First-principles data

Q: What does PBE give for a (100)-oriented slab of AlGa4P5 (parent-cubic {310} orientation, thickness of about 9 Å, with replacement of the outermost gallium by boron)?
A: The ionization potential is 5.5 eV.

Q: What does r²SCAN give for the (110) surface of rock-salt SrO [Fm-3m] (7.2 Å film)?
A: The calculated band gap is 2.3 eV.
In the lab, bulk SrO (NaCl type, Fm-3m) shows a band gap of 6.0 eV (approximate).